## AlAuTi (F-43m, #216), Hg_Al center, 1-in-8 replacement
BLYP results
remark: doubtful: the moment doesn't fit the electron count, so bands are partly filled on this k-mesh
computed widest DOS gap near the Fermi level EF: 0.464 eV
computed E_gap (HOMO-LUMO): 0.000 eV

## Y2ScAg (P4/mmm)
DFT-PBEsol results
incompressibility: 57 GPa

## HfPd2Ag (P4/mmm)
PET-OMat-S (machine-learned potential) results
Voigt–Reuss–Hill shear modulus: 40.62 GPa
isotropic Young's modulus in the Voigt–Reuss–Hill (VRH) scheme: 111.1 GPa
C11: 172.9 GPa
C12: 156.1 GPa
C13: 93.08 GPa
C33: 225.6 GPa

## (11-20) Co2Cu5 surface (R-3m, #166), 3.7 Å slab
DFT-PBEsol results
surface formation energy: 2.2 J m-2

## Al5Co4V (P4/mmm, #123), neutral Va_Co center (site 2 of 2), supercell size: 40 atoms
DFT-r2SCAN results
near-Fermi-level density of states (DOS, window half-width ≈ 0.4 eV): 0.453 states/eV per atom

## antiperovskite Co3CuN, C_N center, 1-in-8 replacement
DFT-r2SCAN results
near-Fermi-level density of states (DOS, window half-width ≈ 0.4 eV): 0.515 states/eV per atom
spin polarisation near the Fermi level: -61.81 %
net spin magnetization integrated over the cell: 39.76 Bohr magnetons
largest local magnetic moment (spin contribution): 1.659 Bohr magnetons

## Rb2LiCoCl6 (P-3m1)
DFT-HSE06 results
computed widest DOS gap near the Fermi level EF: 3.341 eV
computed E_gap (HOMO-LUMO): 3.341 eV

## copper(II) molybdate-III (P-1, #2), Ru_Mo center, 1-in-4 replacement
M06-SX results
remark: not the ground state; doubtful
computed widest DOS gap near the Fermi level EF: 2.079 eV
computed E_gap (HOMO-LUMO): 2.079 eV
net spin magnetization integrated over the cell: 2 Bohr magnetons
largest local magnetic moment (spin contribution): 1.291 Bohr magnetons

## B2W3 (P4/mbm, #127)
HISS results
near-Fermi-level density of states (DOS, window half-width ≈ 0.4 eV): 0.336 states/eV per atom

## Rh7Ni (Fm-3m), neutral Ni vacancy, 32-atom cell
DFT (LDA) results
near-Fermi-level density of states (DOS, window half-width ≈ 0.4 eV): 1.552 states/eV per atom

## SeTaTe (P3m1, #156), 2D form, 2 ML
HISS results
near-Fermi-level density of states (DOS, window half-width ≈ 0.2 eV): 0.538 states/eV per atom

## Rh3Cu (P-6m2), (11-20) surface, 4.0 Å film
DFT-HSE06 results
computed bandgap energy: 0.0 eV

## Cl4Fr3K (Cmmm, #65)
DFT-PBEsol results
formation energy from the elements: -1.9 eV atom⁻¹

## chalcopyrite copper gallium disulfide, Sn_Ga center, 1-in-8 replacement
DFT-HSE06 results
remark: doubtful
computed widest DOS gap near the Fermi level EF: 0.707 eV
net spin magnetization integrated over the cell: 0.500 Bohr magnetons
largest local magnetic moment (spin contribution): 0.106 Bohr magnetons
experiment: undoped CuGaS2 (chalcopyrite, I-42d): band gap 2.53 eV (298 K, direct)

## CaCuGaPd (R3m, #160)
DFT-HSE06 results
computed bandgap energy: 0.0 eV

## W2MoS4Se2 (P-6m2), Cr substituting for Mo, 1 in 4
BEEF-vdW results
remark: doubtful: it includes the strain energy of another functional's geometry
substitution energy: 0.7 eV